Computed values

According to PET-OMat-S (machine-learned potential), NiPtGeSi (space group Pm) has an incompressibility of 151 GPa.